Calculated properties

When the reaction of H2O2 with Sn(OH)F2–OSn(OH)3 (model compound for SnO2) in water that cleaves the Sn–O linkage but not the reagent's O–O bond (3 additional explicit waters, etchant concentration 1 mol/L, via initial coordination of the entering group to the metal) is calculated with LC-ωPBE-D3(BJ)/SMD//B3LYP-D4 (remark: this method missed its lab check; rough, as its top isn't a saddle; the metal has fewer neighbors than in many solids, so may react far more easily than its film; the metal may hold too few waters; ωB97M-V's barriers on metals are below measured ones; forms with a further bridge, which can be much lower, were left out), the Gibbs energy of activation at 25 °C taken as the largest increase from the reactants or any preceding minimum on or off the reaction path is 59.3 kJ mol⁻¹ and the log10(k_Eyring/s⁻¹) per bond at 25 °C with 1 mol/L etchant is 2.4.
We ran LC-ωPBE-D3(BJ)/SMD//B3LYP-D4 on the aqueous oxidation of the Si-Sb bond of SiH2(OH)-SbH2 (a cluster model of antimony-doped silicon) by H2O2 with F⁻ (3 additional explicit solvent waters, etchant standard state 1 mol/L, etchant pieces together from the start, non-lowest alternative, multistep oxidation) (remark: this method missed its lab check; a structure keeps a stray imaginary mode) and found that its Gibbs energy of activation at 25 °C taken as the largest increase from the reactants or any preceding minimum is 100.5 kJ mol⁻¹.
When the aqueous Ti(OH)F2-OTi(OH)3 + OH⁻ reaction (Ti–O cleavage, TiO2 cluster model) (hydrolysis in 1 M etchant with 3 extra explicit solvent waters) is calculated with r²SCAN-D4/SMD//B3LYP-D4 (remark: this method missed its lab check; the metal has fewer neighbors than in many solids, so may react far more easily than its film; the metal may hold too few waters; ωB97M-V's barriers on metals are below measured ones; forms with a further bridge, which can be much lower, were left out), the Gibbs energy of activation at 25 °C taken as the largest increase from the reactants or any preceding minimum is 43.5 kJ mol⁻¹ and the log10(k_Eyring/s⁻¹) per bond at 25 °C with 1 mol/L etchant is 5.2.
When the aqueous oxidation of the Si-Sb bond of SiH2(OH)-SbH2 (a cluster model of antimony-doped silicon) by H2SO5 (3 additional explicit solvent waters, etchant standard state 1 mol/L, etchant pieces together from the start, non-lowest alternative, multistep oxidation) is calculated with PBE0-D3(BJ)/SMD//B3LYP-D4 (remark: this method missed its lab check), the Gibbs energy of activation at 25 °C taken as the largest increase from the reactants or any preceding minimum is 56.4 kJ mol⁻¹.